Calculated properties

formula & space group & system & theory & average electron effective mass [m₀] \\
\hline
rhombohedral BiSbI$_{6}$ & #146 & - & GLLB-SC & 0.54 \\
Sb2SSeTe & R3m & sheet, 1 layer & PBE+D3(BJ) & 0.11 \\